Task: estimate the hybrid DFT (HSE06) result for ScSbY2O6 (space group R3).
Answer: calculated direct band gap 4.030 eV